Calculations on MoCp(CO)2(NO) adsorbed on Mo(110) precovered with 11.4 H per nm² (1.75 nm² cell) with rev-vdW-DF2 (remark: an adsorbed state may be short-lived) yield a shortest adsorbate-surface Mo-Mo bond length of 2.79 Å, a nearest-neighbour C_ads–Mo_surf distance of 2.22 Å, a nearest-neighbour O_ads–Mo_surf distance of 2.09 Å, a nearest-neighbour N_ads–Mo_surf distance of 2.10 Å, a longest Mo–C bond in the adsorbed species of 2.35 Å and a r(C–C) within the adsorbate of 1.43 Å. With rev-vdW-DF2, we obtain for Mo((CH3)3CN)2(HN(CH3)2)N adsorbed on Mo/N-terminated β-Mo2N(001) (remark: the program warned about an electronic state) a shortest adsorbate-surface Mo-Mo bond length of 2.70 Å, a nearest-neighbour H_ads–Mo_surf distance of 2.17 Å, a nearest-neighbour N_ads–Mo_surf distance of 2.05 Å, a longest carbon-carbon bond length in the adsorbate of 1.54 Å, a longest Mo–N bond in the adsorbed species of 2.39 Å and a longest C–N bond in the adsorbed species of 1.48 Å.